Calculated properties

transition-state theory on ωB97M-V//r²SCAN+rVV10 predicts that the reaction Si-H* + MgCp2 → Si-Mg(C5H5)* + CpH (ligand exchange on a hydrogen-ended surface) on Si0.5Ge0.5(100)-(2×1), with one H on each dimer atom (1.22 nm² cell) (remark: not checked against measurements; one random arrangement of the alloy) has a lg(k/s⁻¹), adsorbed state → TS, at 100 °C of -8.3, a lg(k/s⁻¹), adsorbed state → TS, at 200 °C of -3.8, a lg(k/s⁻¹), adsorbed state → TS, at 300 °C of -0.9 and a lg(k/s⁻¹), adsorbed state → TS, at 400 °C of 1.2.
transition-state theory on rev-vdW-DF2//r²SCAN+rVV10 gives the reaction B-O-H* + ZrCl4 → B-O-ZrCl3* + HCl (next cycle's ligand exchange; following O-H* + BCl3 → O-BCl2* + HCl and then O-BCl2* + H2O → O-BCl(OH)* + HCl and then O-BCl(OH)* + H2O → O-B(OH)2* + HCl; the grafted B is bonded to one O of the surface) on OH-terminated α-cristobalite SiO2(101) with 4.9 OH nm⁻² as single silanols (simulation cell of area 1.63 nm²) (remark: r2SCAN+rVV10 missed its lab check on barriers; the products lie above the transition state) a log10(k_f/s⁻¹) at 400 °C starting from the adsorbed pre-reaction complex of 8.8.
transition-state theory on rev-vdW-DF2//r²SCAN+rVV10 gives the reaction C2H5* + H* → C2H6(g) (recombinative desorption) at two top atoms that face each other across a trough (In-C2H5 and P-H) on otherwise clean InP(110) (1.47 nm² cell) (remark: r2SCAN+rVV10 missed its lab check on barriers) a base-10 logarithm of the barrier-crossing rate constant in s⁻¹ at 400 °C of 5.9, a base-10 logarithm of the barrier-crossing rate constant in s⁻¹ at 550 °C of 7.1 and a base-10 logarithm of the barrier-crossing rate constant in s⁻¹ at 700 °C of 8.0.
transition-state theory on RPBE//r²SCAN+rVV10 gives the reaction C5H5* + H* → CpH (ligand's removal by adsorbed hydrogen; following CpH → C5H5* + H*) on clean Pt(111) (surface supercell of 1.07 nm²) (remark: not checked against measurements; its electronic state is in doubt) a base-10 logarithm of the barrier-crossing rate constant in s⁻¹ at 100 °C of 2.9, a base-10 logarithm of the barrier-crossing rate constant in s⁻¹ at 200 °C of 5.0, a base-10 logarithm of the barrier-crossing rate constant in s⁻¹ at 300 °C of 6.4 and a base-10 logarithm of the barrier-crossing rate constant in s⁻¹ at 400 °C of 7.4.
transition-state theory on r²SCAN+rVV10 gives the etch step (*Ge)GeHCl2 → *GeH + GeCl2(g) (GeCl2 leaving) on (111) surface of germanium with every outermost atom terminated by a single hydrogen atom (in-plane cell area of 1.25 nm²) (remark: this method missed its lab check on barriers) a log₁₀[k(25 °C)/s⁻¹] for the barrier-crossing step of -14.1, a log₁₀[k(250 °C)/s⁻¹] for the barrier-crossing step of -2.5 and a log₁₀[k(600 °C)/s⁻¹] for the barrier-crossing step of 3.6.
transition-state theory on rev-vdW-DF2//r²SCAN+rVV10 predicts that the reaction O-H* + TiCl4 → O-TiCl3* + HCl (first ligand exchange) on chlorinated α-Al2O3 (0001) surface with 5.1 terminal Cl and 5.1 bridging OH per nm² (simulation cell of area 1.37 nm²) (remark: r2SCAN+rVV10 missed its lab check on barriers) has a log10(k_f/s⁻¹) at 300 °C starting from the adsorbed pre-reaction complex of -2.7 and a log10(k_f/s⁻¹) at 400 °C starting from the adsorbed pre-reaction complex of -0.3.
transition-state theory on HSE06-D3(BJ)//r²SCAN+rVV10 with a ωB97M-V cluster correction gives the reaction N-SiH(NH2)(NMe2)* + NH3 → N-SiH(NH2)2* + HNMe2 (co-reactant's ligand exchange; following N-H* + SiH(NMe2)3 → N-SiH(NMe2)2* + HNMe2 and then N-SiH(NMe2)2* + NH3 → N-SiH(NH2)(NMe2)* + HNMe2; the grafted Si is bonded to one NH of the surface) on β-Si3N4(0001) with NH2 at 6.0 × 10¹⁴ cm⁻² and NH at 6.0 × 10¹⁴ cm⁻² (simulation cell of area 1.50 nm²) (remark: r2SCAN+rVV10 missed its lab check on barriers) a log10(k_f/s⁻¹) at 300 °C starting from the adsorbed pre-reaction complex of -1.8 and a log10(k_f/s⁻¹) at 400 °C starting from the adsorbed pre-reaction complex of 0.1.
transition-state theory on r²SCAN+rVV10 gives the ligand transfer F* + BCl3 → Cl* + BFCl2, which hands Cl to a top La atom (originally bonded to 9 F; already with 1 Cl in place of as many F) on (0001)-oriented LaF3 surface (cell area 1.33 nm²) (remark: this method missed its lab check on barriers; a lower path may exist; other bonds change too) a log10 of the rate coefficient in s⁻¹ for crossing the activation barrier from the adsorbed state, 150 °C of 6.4, a log10 of the rate coefficient in s⁻¹ for crossing the activation barrier from the adsorbed state, 250 °C of 7.7 and a log10 of the rate coefficient in s⁻¹ for crossing the activation barrier from the adsorbed state, 350 °C of 8.5.